Computed values

gas-phase reaction AsH2(OEt) → AsH2 + OEt / a collision-limit estimate on CCSD(T)//PBE0-D3(BJ) (remark: not checked against measurements) / common logarithm of an upper bound on the high-pressure-limit rate constant in s⁻¹ at 200 °C: -11.8 / common logarithm of an upper bound on the high-pressure-limit rate constant in s⁻¹ at 300 °C: -6.4 / common logarithm of an upper bound on the high-pressure-limit rate constant in s⁻¹ at 400 °C: -2.6
gas-phase reaction Rh(C5Me5)(chd) → Rh(C5Me5) + chd, chd: 1,3-cyclohexadiene / a collision-limit estimate on ωB97M(2)//PBE0-D3(BJ) (remark: not checked against measurements) / common logarithm of an upper bound on the high-pressure-limit rate constant in s⁻¹ at 200 °C: -22.5 / common logarithm of an upper bound on the high-pressure-limit rate constant in s⁻¹ at 300 °C: -15.0 / common logarithm of an upper bound on the high-pressure-limit rate constant in s⁻¹ at 400 °C: -9.7
gas-phase reaction SiCl3(NH2) → SiCl3 + NH2 / a collision-limit estimate on ωB97M-V//PBE0-D3(BJ) (remark: not checked against measurements) / common logarithm of an upper bound on the high-pressure-limit rate constant in s⁻¹ at 200 °C: -33.1 / common logarithm of an upper bound on the high-pressure-limit rate constant in s⁻¹ at 300 °C: -24.2 / common logarithm of an upper bound on the high-pressure-limit rate constant in s⁻¹ at 400 °C: -17.9
gas-phase reaction Sb(SMe)3 → Sb(SMe)2 + SMe / a collision-limit estimate on r²SCAN-D4//PBE0-D3(BJ) (remark: not checked against measurements) / common logarithm of an upper bound on the high-pressure-limit rate constant in s⁻¹ at 200 °C: -6.8 / common logarithm of an upper bound on the high-pressure-limit rate constant in s⁻¹ at 300 °C: -2.3 / common logarithm of an upper bound on the high-pressure-limit rate constant in s⁻¹ at 400 °C: 0.8
the gas-phase reaction Ti(nPr)4 → Ti(nPr)3 + nPr / a collision-limit estimate on ωB97M(2)//PBE0-D3(BJ) (remark: not checked against measurements) / common logarithm of an upper bound on the high-pressure-limit rate constant in s⁻¹ at 200 °C: -8.3 / common logarithm of an upper bound on the high-pressure-limit rate constant in s⁻¹ at 300 °C: -3.4 / common logarithm of an upper bound on the high-pressure-limit rate constant in s⁻¹ at 400 °C: 0.1
the gas-phase reaction Ga(NMe2)2(OiPr) → Ga(NMe2)2 + OiPr / a collision-limit estimate on ωB97M(2)//PBE0-D3(BJ) (remark: not checked against measurements) / common logarithm of an upper bound on the high-pressure-limit rate constant in s⁻¹ at 200 °C: -23.1 / common logarithm of an upper bound on the high-pressure-limit rate constant in s⁻¹ at 300 °C: -15.6 / common logarithm of an upper bound on the high-pressure-limit rate constant in s⁻¹ at 400 °C: -10.3
the gas-phase reaction GeMe2Cl2 → GeMe2Cl + Cl / a collision-limit estimate on PBE0-D3(BJ) (remark: not checked against measurements) / common logarithm of an upper bound on the high-pressure-limit rate constant in s⁻¹ at 200 °C: -28.1 / common logarithm of an upper bound on the high-pressure-limit rate constant in s⁻¹ at 300 °C: -20.2 / common logarithm of an upper bound on the high-pressure-limit rate constant in s⁻¹ at 400 °C: -14.6
gas-phase reaction WF6(NHMe2) → WF6 + HNMe2 / a collision-limit estimate on CCSD(T)//PBE0-D3(BJ) (remark: not checked against measurements; at the collision or kT/h limit) / common logarithm of an upper bound on the high-pressure-limit rate constant in s⁻¹ at 300 °C: 13.1
gas-phase reaction W(CO)4 → W(CO)3 + CO / a collision-limit estimate on CCSD(T)//PBE0-D3(BJ) (remark: not checked against measurements) / common logarithm of an upper bound on the high-pressure-limit rate constant in s⁻¹ at 200 °C: -1.3 / common logarithm of an upper bound on the high-pressure-limit rate constant in s⁻¹ at 300 °C: 2.0 / common logarithm of an upper bound on the high-pressure-limit rate constant in s⁻¹ at 400 °C: 4.3
gas-phase reaction Ag(thd) → Ag + thd, thd: 2,2,6,6-tetramethyl-3,5-heptanedionato / a collision-limit estimate on r²SCAN-D4//PBE0-D3(BJ) (remark: not checked against measurements) / common logarithm of an upper bound on the high-pressure-limit rate constant in s⁻¹ at 200 °C: -7.6 / common logarithm of an upper bound on the high-pressure-limit rate constant in s⁻¹ at 300 °C: -3.1 / common logarithm of an upper bound on the high-pressure-limit rate constant in s⁻¹ at 400 °C: 0.0
gas-phase reaction [ZnCl(OMe)]2 → 2 ZnCl(OMe) / a collision-limit estimate on r²SCAN-D4//PBE0-D3(BJ) (remark: not checked against measurements) / common logarithm of an upper bound on the high-pressure-limit rate constant in s⁻¹ at 200 °C: -1.8 / common logarithm of an upper bound on the high-pressure-limit rate constant in s⁻¹ at 300 °C: 1.8 / common logarithm of an upper bound on the high-pressure-limit rate constant in s⁻¹ at 400 °C: 4.3
gas-phase reaction Ir(CO)3 → Ir(CO)2 + CO / a collision-limit estimate on ωB97M-V//PBE0-D3(BJ) (remark: not checked against measurements; spin-orbit coupling is treated only roughly) / common logarithm of an upper bound on the high-pressure-limit rate constant in s⁻¹ at 200 °C: 4.1 / common logarithm of an upper bound on the high-pressure-limit rate constant in s⁻¹ at 300 °C: 6.2 / common logarithm of an upper bound on the high-pressure-limit rate constant in s⁻¹ at 400 °C: 7.8
the gas-phase reaction GaH2Et → GaH2 + Et / a collision-limit estimate on PBE0-D3(BJ) (remark: not checked against measurements) / common logarithm of an upper bound on the high-pressure-limit rate constant in s⁻¹ at 200 °C: -12.7 / common logarithm of an upper bound on the high-pressure-limit rate constant in s⁻¹ at 300 °C: -7.2 / common logarithm of an upper bound on the high-pressure-limit rate constant in s⁻¹ at 400 °C: -3.4
gas-phase reaction ZnMe(acac) → ZnMe + acac, acac: acetylacetonato / a collision-limit estimate on PBE0-D3(BJ) (remark: not checked against measurements) / common logarithm of an upper bound on the high-pressure-limit rate constant in s⁻¹ at 200 °C: -24.6 / common logarithm of an upper bound on the high-pressure-limit rate constant in s⁻¹ at 300 °C: -16.9 / common logarithm of an upper bound on the high-pressure-limit rate constant in s⁻¹ at 400 °C: -11.6
the gas-phase reaction BH2F → BH2 + F / a collision-limit estimate on PBE0-D3(BJ) (remark: not checked against measurements) / common logarithm of an upper bound on the high-pressure-limit rate constant in s⁻¹ at 200 °C: -59.4 / common logarithm of an upper bound on the high-pressure-limit rate constant in s⁻¹ at 300 °C: -46.0 / common logarithm of an upper bound on the high-pressure-limit rate constant in s⁻¹ at 400 °C: -36.6
gas-phase reaction TiCl3I → TiCl3 + I / a collision-limit estimate on r²SCAN-D4//PBE0-D3(BJ) (remark: not checked against measurements) / common logarithm of an upper bound on the high-pressure-limit rate constant in s⁻¹ at 200 °C: -11.5 / common logarithm of an upper bound on the high-pressure-limit rate constant in s⁻¹ at 300 °C: -6.6 / common logarithm of an upper bound on the high-pressure-limit rate constant in s⁻¹ at 400 °C: -3.2
gas-phase reaction [Cu(iPr-fmd)]2 → 2 Cu(iPr-fmd), iPr-fmd: N,N'-diisopropylformamidinato / a collision-limit estimate on ωB97M-V//PBE0-D3(BJ) (remark: not checked against measurements; the functionals disagree widely) / common logarithm of an upper bound on the high-pressure-limit rate constant in s⁻¹ at 200 °C: -27.6 / common logarithm of an upper bound on the high-pressure-limit rate constant in s⁻¹ at 300 °C: -19.2 / common logarithm of an upper bound on the high-pressure-limit rate constant in s⁻¹ at 400 °C: -13.3
gas-phase reaction RhCl(PF3)2 → Rh(PF3)2 + Cl / a collision-limit estimate on PBE0-D3(BJ) (remark: not checked against measurements) / common logarithm of an upper bound on the high-pressure-limit rate constant in s⁻¹ at 200 °C: -22.2 / common logarithm of an upper bound on the high-pressure-limit rate constant in s⁻¹ at 300 °C: -15.3 / common logarithm of an upper bound on the high-pressure-limit rate constant in s⁻¹ at 400 °C: -10.4
gas-phase reaction SnCl2(OiPr)2 → SnCl(OiPr)2 + Cl / a collision-limit estimate on PBE0-D3(BJ) (remark: not checked against measurements) / common logarithm of an upper bound on the high-pressure-limit rate constant in s⁻¹ at 200 °C: -21.3 / common logarithm of an upper bound on the high-pressure-limit rate constant in s⁻¹ at 300 °C: -14.4 / common logarithm of an upper bound on the high-pressure-limit rate constant in s⁻¹ at 400 °C: -9.6
gas-phase reaction [Bi(OSiMe3)3]2 → 2 Bi(OSiMe3)3 / a collision-limit estimate on PBE0-D3(BJ) (remark: not checked against measurements) / common logarithm of an upper bound on the high-pressure-limit rate constant in s⁻¹ at 200 °C: 10.8 / common logarithm of an upper bound on the high-pressure-limit rate constant in s⁻¹ at 300 °C: 12.7
gas-phase reaction TiCl3(OSiH3) → TiCl2(OSiH3) + Cl / a collision-limit estimate on ωB97M-V//PBE0-D3(BJ) (remark: not checked against measurements) / common logarithm of an upper bound on the high-pressure-limit rate constant in s⁻¹ at 200 °C: -22.3 / common logarithm of an upper bound on the high-pressure-limit rate constant in s⁻¹ at 300 °C: -15.3 / common logarithm of an upper bound on the high-pressure-limit rate constant in s⁻¹ at 400 °C: -10.4
the gas-phase reaction GeH2Cl2 → GeH2Cl + Cl / a collision-limit estimate on CCSD(T)//PBE0-D3(BJ) (remark: not checked against measurements) / common logarithm of an upper bound on the high-pressure-limit rate constant in s⁻¹ at 200 °C: -26.5 / common logarithm of an upper bound on the high-pressure-limit rate constant in s⁻¹ at 300 °C: -18.9 / common logarithm of an upper bound on the high-pressure-limit rate constant in s⁻¹ at 400 °C: -13.5
the gas-phase reaction BCl2(dmae) → BCl2 + dmae, dmae: 2-dimethylaminoethoxo / a collision-limit estimate on PBE0-D3(BJ) (remark: not checked against measurements) / common logarithm of an upper bound on the high-pressure-limit rate constant in s⁻¹ at 200 °C: -43.6 / common logarithm of an upper bound on the high-pressure-limit rate constant in s⁻¹ at 300 °C: -32.3 / common logarithm of an upper bound on the high-pressure-limit rate constant in s⁻¹ at 400 °C: -24.4
gas-phase reaction BH2(NCO) → BH2 + NCO / a collision-limit estimate on PBE0-D3(BJ) (remark: not checked against measurements) / common logarithm of an upper bound on the high-pressure-limit rate constant in s⁻¹ at 200 °C: -45.6 / common logarithm of an upper bound on the high-pressure-limit rate constant in s⁻¹ at 300 °C: -34.5 / common logarithm of an upper bound on the high-pressure-limit rate constant in s⁻¹ at 400 °C: -26.7